Simulation summary

YCuGa in P63/mmc by r2SCAN meta-GGA => spectral reflectance R(λ) at 450 nm 26 %, spectral reflectance R(λ) at 550 nm 53 %, spectral reflectance R(λ) at 633 nm 63 %, spectral reflectance R(λ) at 650 nm 64 %